## initially bare TiN(100), then modified (N replaced by O: 8.4 per nm²), recoil ejection of Ti from the surface, kick along the outward normal to the Ti atom, which has 2 Ti-N and 3 Ti-O bonds to the surface and lies 0.36 Å below the highest atom, 0.71 nm² cell at 0 K, one trajectory after a recoil of 6.922 eV
r2SCAN molecular dynamics results
outward z-displacement of Ti at time 111.95 fs: 3.51 Å
outward z-displacement of Ti at time 142.83 fs: 4.02 Å